CoCu5Al (space group R3m) by DFT-PBEsol → formation enthalpy 0.0 eV per atom
monoclinic ZrSe₂I₂ (space group C2/m, monoclinic) by rVV10 → formation enthalpy -1.1 eV per atom
monoclinic Ba₂Ag₂Al₂Ga₃Sn (space group C2, monoclinic) by DFT-r2SCAN → formation enthalpy -0.4 eV per atom
hexagonal hafnium molybdenum arsenide (HfMoAs) (space group P-62m, hexagonal) by DFT-PBEsol → formation enthalpy -0.7 eV per atom
AgSi2Bi2As (space group Cc) by DFT-r2SCAN → formation enthalpy 0.3 eV per atom
HfZrTaS6 (space group P312), sheet, 1 layer by rVV10 → formation enthalpy -1.4 eV per atom
trigonal Rb₄Al₃InBi₄H₄ (space group P3m1, trigonal) by DFT-HSE06 → formation enthalpy -0.3 eV per atom
triclinic Au₃Te₆Br₂Cl (space group P1, triclinic) by MACE-MPA-0 (machine-learned potential) (remark: doubtful: it includes the strain energy of another functional's geometry) → formation enthalpy -0.3 eV per atom
orthorhombic scandium indium aluminum nitride (Sc₂InAlN₄) (space group Pmm2, orthorhombic) by DFT-r2SCAN → formation enthalpy -1.3 eV per atom
tetragonal intermetallic TiRuAgAl (space group I-4m2, tetragonal) by BEEF-vdW (remark: doubtful: it includes the strain energy of another functional's geometry) → formation enthalpy -0.2 eV per atom
monoclinic NaLiMnI₂Br₂ (space group C2, monoclinic) by vdW-DF-C09 (remark: doubtful: it includes the strain energy of another functional's geometry) → formation enthalpy -1.3 eV per atom
tetragonal intermetallic Sc₅Co₄Pd (space group P4/mmm, tetragonal) by vdW-DF2 (remark: doubtful: it includes the strain energy of another functional's geometry) → formation enthalpy -0.5 eV per atom
monoclinic vanadium molybdenum tin telluride (VMoSn₃Te₁₀) (space group Cm, monoclinic) by BLYP (remark: doubtful: it includes the strain energy of another functional's geometry) → formation enthalpy 0.0 eV per atom
tetragonal intermetallic Zr₂NbBi (space group P4/mmm, tetragonal) by vdW-DF-cx (remark: doubtful: it includes the strain energy of another functional's geometry) → formation enthalpy -0.2 eV per atom
BaSrRu2Te2O12 (space group C2) by mBEEF (remark: doubtful: it includes the strain energy of another functional's geometry) → formation enthalpy -1.8 eV per atom
hexagonal hafnium zirconium molybdenum nitride (Hf₂ZrMo₃N₆) (space group P-62m, hexagonal) by DFT-HSE06 (remark: doubtful: it includes the strain energy of another functional's geometry) → formation enthalpy -1.0 eV per atom
hexagonal intermetallic AlIn₇ (space group P-6m2, hexagonal) by DFT-PBEsol → formation enthalpy 0.1 eV per atom
trigonal magnesium tantalum niobium oxide (Mg₈TaNb₃O₁₈) (space group P3, trigonal) by MACE-MPA-0 (machine-learned potential) → formation enthalpy -2.9 eV per atom
hexagonal hafnium zirconium nitride (HfZrN₂) (space group P-6m2, hexagonal) by DFT-r2SCAN → formation enthalpy -2.0 eV per atom
monoclinic Nb₂WSi₄Ge₂ (space group C2, monoclinic) by PET-OMAD-S (machine-learned potential) → formation enthalpy -0.5 eV per atom
hexagonal scandium gallium germanide (Sc₃Ga₄Ge₂) (space group P-62m, hexagonal) by r²SCAN+SOC (remark: doubtful: it includes the strain energy of another functional's geometry) → formation enthalpy -0.6 eV per atom
monoclinic Hf₃ZrSe₆Te₂ (space group Cm, monoclinic), freestanding sheet, 1 layer by vdW-DF-cx (remark: doubtful: it includes the strain energy of another functional's geometry) → formation enthalpy -1.2 eV per atom
monoclinic La₂Co₂Ge₂N (space group C2/m, monoclinic) by DFT-PBEsol → formation enthalpy -0.8 eV per atom
triclinic tin gold fluoride (SnAu₂F₈) (space group P-1, triclinic), freestanding sheet, 1 layer by rVV10 → formation enthalpy -1.6 eV per atom